Calculated properties

Calculations on AuScS2 (space group R3m) with GGA-PBEsol yield a hole eff. mass (directional harmonic avg.) of 0.380 m₀ and a relative energy E_rel (reference: R-3m structure) of 80.44 meV per atom. Calculations on Ag2RbCsTe2 (space group P-3m1) with GGA-PBEsol yield a hole eff. mass (directional harmonic avg.) of 0.121 m₀, an arithmetic mean of the Voigt and Reuss shear moduli of 15.36 GPa, a VRH Young's modulus of 38.74 GPa, an elastic stiffness coefficient c11 of 69.04 GPa and an elastic stiffness coefficient c12 of 31.21 GPa. Calculations on Mg3Ca5Si4 (space group P-43m) with GGA-PBEsol (remark: doubtful) yield a hole eff. mass (directional harmonic avg.) of 2.889 m₀. Calculations on Ca2PN3 (space group Cmc2_1) with GGA-PBEsol yield a hole eff. mass (directional harmonic avg.) of 1.650 m₀, an arithmetic mean of the Voigt and Reuss shear moduli of 56.37 GPa, a VRH Young's modulus of 147.1 GPa, a ν (Hill average) of 0.304 and a longitudinal sound velocity vl (polycrystalline) of 8.034 km/s.